Calculated properties

AM05 predicts that Co2 Rb1 Se2 in No. 139 has a net spin moment of 0.35 μB per atom. SCAN gives Co3 Ga1 in No. 221 a net spin moment of 1.13 μB per atom. PBEsol gives the (100) Ni8 Pt1 surface in No. 139 (thickness t = 15.0 Å) a net spin moment of 0.63 μB per atom. HSE06 gives Ni4 Pt1 in No. 87 a net spin moment of 0.78 μB per atom. PBEsol predicts that the (100) surface of Ba2CoB2O6 in C2/m (4.2 Å film) (remark: not the ground state) has a net spin moment of 0.27 μB per atom. PBEsol gives Co2 Fe1 in No. 12 a net spin moment of 2.01 μB per atom. HISS predicts that Al1 Co8 In5 Mn2 in No. 10 has a net spin moment of 1.38 μB per atom. PBEsol gives Mg4Sc5Ni in P4/mmm a net spin moment of 0.00 μB per atom. r2SCAN+rVV10 gives Co4 Fe1 Ni7 in No. 2 a net spin moment of 1.27 μB per atom. v2-sregTM predicts that Fe1 Mn1 Ni7 Pt2 in No. 8 has a net spin moment of 1.09 μB per atom. HSE06 predicts that the (110) MnCu2Al Heusler alloy surface in No. 225 (thickness t = 8.3 Å) has a net spin moment of 1.08 μB per atom. vdW-DF2 predicts that the (101) rutile MoO2 surface (thickness t = 7.8 Å) has a net spin moment of 0.15 μB per atom. r2SCAN predicts that the (110) Cr1 O4 Sc1 surface in No. 141 (thickness t = 7.2 Å) has a net spin moment of 0.17 μB per atom. HISS predicts that the (11-20) F3 Ni1 surface in No. 148 (thickness t = 7.2 Å) has a net spin moment of 0.25 μB per atom. rMS-RPBEl predicts that Bi2 Mn1 Ti4 in No. 140 has a net spin moment of 0.07 μB per atom. MS1 gives GdOCl in P4/nmm a net spin moment of 2.33 μB per atom.